Computed values

Br/Cu(111) at a coverage of 1.5 atoms/nm², recoil ejection of CuBr from the surface, kick along the outward normal to the group CuBr as a whole with ligands that it shared with its neighbours, which has 9 Cu-Cu and 2 Br-Cu bonds to the surface and whose Cu lies 2.02 Å below the highest atom, 0.66 nm² cell at 0 K by r²SCAN molecular dynamics (remark: this method missed its lab check on differences between elements' cohesive energies; the threshold for a recoil of one of its atoms alone could be quite different) -> threshold recoil energy 5.06 eV, ratio of the threshold recoil energy to the frozen-atom removal energy 1.03